Formula; Symmetry; Case; Method; Surface formation energy [J/m2]
LaPd2Ga2; P4/nmm; (112) face, terminated by PdGa over La2Pd2Ga2; DFT-r2SCAN; 1.08
YSe2; P21/c; (100) surface, ending in Se over Y; DFT-r2SCAN; 0.54
vanadium dioxide(A); P4/ncc; (001) face, terminated by VO2 over VO2; r2SCAN+U; 1.06
Na2Mg(CO3)2; R-3; (0001) face, terminated by Na over CO3; DFT-r2SCAN; 0.34
Ca2Pd2Ge; Fdd2; (100) face, terminated by a half layer of Ge over CaPd; DFT-r2SCAN; 1.04
SrBiO2Br; Cmcm; (010) face, terminated by Br over Sr; DFT-r2SCAN; 0.32
Cu4TiS4; I-42m; (102) face, terminated by Cu4TiS4 over Cu4TiS4; DFT-r2SCAN; 0.81
YbPdGa; Pnma; (001) face, terminated by Yb over Pd; DFT-r2SCAN; 1.31
Sc4SeS5; C2/m; (201) face, terminated by a half layer of Se over S; DFT-r2SCAN; 0.53
Y3HfRh4; P4/mmm; (110) face, terminated by Y3HfRh4 over Y3HfRh4; DFT-r2SCAN; 1.38
TbAl4; Imma; (001) surface, ending in 2 Al over TbAl; DFT-r2SCAN; 1.32
Mg(NH3)(H5BN)2; P21/c; (110) surface, ending in half a plane of H over half a plane of H, HB, 2 H (out of H2B), half a plane of N2H4, half a plane of H, half a plane of N2H4, B (out of H2B), half a plane of H, 2 H, 2 H, MgN2, half a plane of H and MgH2; r2SCAN+rVV10; 0.26
NbFeAs; Pnma; (100) face, terminated by Nb over Fe; DFT-r2SCAN; 1.44
Ba3LaPt2O9; C2/c; (100) face, terminated by a half layer of O over a half layer of O and O; DFT-r2SCAN; 1.02
Ca9Sn3O2; P-3m1; (0001) face, terminated by Ca3Sn over O, Ca3Sn and O; DFT-r2SCAN; 0.94
MgZr3N4; I4/mmm; (101) face, terminated by a half layer of MgN over ZrN; DFT-r2SCAN; 2.21